Computed values

According to DFT-r2SCAN, LiBi3S5 [C2/m] has a mean atoms-in-molecules (AIM) basin volume for Li of 4.0 Å^3, a mean atoms-in-molecules (AIM) basin volume for Bi of 22.6 Å^3 and a mean atoms-in-molecules (AIM) basin volume for S of 29.6 Å^3.
According to DFT-r2SCAN, Sc2IrSi [No. 11] has a mean atoms-in-molecules (AIM) basin volume for Sc of 11.1 Å^3, a mean atoms-in-molecules (AIM) basin volume for Ir of 27.0 Å^3 and a mean atoms-in-molecules (AIM) basin volume for Si of 22.3 Å^3.
According to r²SCAN+U, nickel molybdate [No. 14] has a mean atoms-in-molecules (AIM) basin volume for Ni of 8.9 Å^3, a mean atoms-in-molecules (AIM) basin volume for Mo of 10.8 Å^3 and a mean atoms-in-molecules (AIM) basin volume for O of 14.1 Å^3.
At the r²SCAN+rVV10 level, C20H28N2O10 [No. 2] shows a mean atoms-in-molecules (AIM) basin volume for C of 8.7 Å^3, a mean atoms-in-molecules (AIM) basin volume for H of 4.5 Å^3, a mean atoms-in-molecules (AIM) basin volume for O of 17.1 Å^3 and a mean atoms-in-molecules (AIM) basin volume for N of 16.0 Å^3.